DFT results

Crystal  System  Theory  Remark  Fragmentation energy into adsorbed clusters of 3 and 2 atoms [eV]
a 5-atom Zn cluster on TiN(111), with a full layer of NH in the places of the next N  lowest form found, unreacted with the surface  r2SCAN+rVV10  this method missed its lab check; includes a change of depth between the clusters; an idealized termination  1.47
5-atom Mn nanocluster on the clean (10-10) face of wurtzite-type ZnO  lowest-energy isomer identified, without surface reaction  GGA-PBEsol  the same calculation in r2SCAN+rVV10 missed its lab check; rests on an intact structure that is metastable against reacting with the surface; the flat form isn't level  0.61